We ran rev-vdW-DF2 on Al(CH3)3* on Mo(110) at an acac precoverage of 2.3 nm⁻² (1.75 nm² cell, acac: acetylacetonate) (remark: this method missed its lab check on clean surfaces; an adsorbed state may be short-lived; the layer has a lower arrangement that the search missed; the clean surface's cell may differ in width) and found that its adsorption energy difference from the bare surface (positive if weaker) is 0.75 eV.

When the reaction O-AlMeCl* + O3 → O-AlCl(OOOMe)* (oxidant's insertion; following O-H* + AlMe2Cl → O-AlMeCl* + CH4; the grafted Al is bonded to one O and two OH of the surface) on hydroxylated alpha-Al2O3 (0001) surface with 15.3 bridging OH groups per square nanometre (1.37 nm² cell) is calculated with ωB97M-V//r2SCAN+rVV10 (remark: not checked against measurements; a barrierless path may exist; a higher saddle may lie on the way; one determinant describes ozone poorly; the saddle covers only a later part of the step), the E_TS − E(separated reactants) is -1.30 eV.